DFT results

Task: estimate the PBEsol on HSE06 geometries result for a boron–silicon defect pair (B_Si–Si_Hf) in hafnon (HfSiO₄) (charge 0, spin 1/2, about C1 symmetry, nucleus: Si with 5 O at 1.68 to 1.86 Å, part of the defect, 1.68 Å from the atom with the most spin) (remark: a lower, rearranged state exists).
Answer: net spin on the atom (in its Voronoi cell) -0.003 electrons

Task: estimate the hybrid DFT (HSE06) result for a gallium–magnesium defect pair (Ga_Si–Mg_Si) in 4H-SiC (P6₃mc) (4H polytype, charge -1, spin 1, on the hexagonal site of Si and the quasi-cubic site of Si, about C1 symmetry, nucleus: Si with 4 C at 1.85 to 1.89 Å, 5.02 Å from the atom with the most spin) (remark: the ground state is unsure).
Answer: net spin on the atom (in its Voronoi cell) 0.001 electrons, net s spin on the atom (in its PAW sphere) -0.003 electrons, net p spin on the atom (in its PAW sphere) -0.007 electrons and net d spin on the atom (in its PAW sphere) 0.009 electrons

Task: estimate the PBEsol on HSE06 geometries result for Au on Si's site next to interstitial Li in diamond cubic Si (Fd-3m) (charge +1, spin 3/2, about C3v symmetry, nucleus: Si with 4 Si at 2.34 to 2.40 Å and 1 Li at 2.45 Å, 4.02 Å from the atom with the most spin, mean of 3 alike) (remark: the ground state is unsure).
Answer: net spin on the atom (in its Voronoi cell) 0.043 electrons

Q: What does DD-PBE0 on HSE06 geometries give for an yttrium–hydrogen defect pair (Y_Hf–Hᵢ) in polar orthorhombic HfO₂ (Pca2₁) (charge +1, spin 1/2, about C1 symmetry, nucleus: Hf with 7 O at 2.09 to 2.25 Å, 2.1 Å from the atom with the most spin) (remark: the electron may be partly the host's own)?
A: The net spin on the atom (in its Voronoi cell) is -0.010 electrons.

Q: What does hybrid DFT (HSE06) give for a bismuth–vacancy defect pair (Bi_Ge–Vac_Ge) in alpha-Ge (at the measured lattice, charge 0, spin 1/2, about Cs symmetry, nucleus: Ge with 4 Ge at 2.45 to 2.46 Å, 4.18 Å from the atom with the most spin, mean of 2 alike) (remark: probably depends on the cell's size; sensitive to the k-mesh)?
A: The net spin on the atom (in its Voronoi cell) is 0.031 electrons, the net s spin on the atom (in its PAW sphere) is 0.002 electrons, the net p spin on the atom (in its PAW sphere) is 0.018 electrons and the net d spin on the atom (in its PAW sphere) is 0.001 electrons.

Task: estimate the r2SCAN on HSE06 geometries result for Zn on B's site in BN (F-43m) (charge 0, spin 1/2, about C3v symmetry, nucleus: B with 4 N at 1.50 to 1.58 Å, 3.19 Å from the atom with the most spin, mean of 6 alike).
Answer: net spin on the atom (in its Voronoi cell) -0.001 electrons

Q: What does hybrid DFT (HSE06) give for a tantalum–vacancy defect pair (Ta_Hf–Vac_O) in ordered Hf₀.₅Zr₀.₅O₂ (Pc) (polar orthorhombic phase, Hf and Zr in alternate (001) planes, charge 0, spin 1/2, on the O site with 2 Hf and 2 Zr at a mean 2.19 Å, about C1 symmetry, nucleus: Hf with 6 O at 2.02 to 2.23 Å, 3.52 Å from the atom with the most spin)?
A: The net spin on the atom (in its Voronoi cell) is 0.010 electrons and the net d spin on the atom (in its PAW sphere) is 0.010 electrons.

Q: What does PBEsol on HSE06 geometries give for a carbon–carbon defect pair (C_O–C_O) in monoclinic ZrO₂ (charge -1, spin 1/2, on the O site with 4 Zr at a mean 2.21 Å and the O site with 3 Zr at a mean 2.09 Å, about C1 symmetry, nucleus: Zr with 6 O at 2.08 to 2.29 Å and 1 C at 2.38 Å, 3.72 Å from the atom with the most spin) (remark: this charge is never the stable one)?
A: The net spin on the atom (in its Voronoi cell) is 0.070 electrons.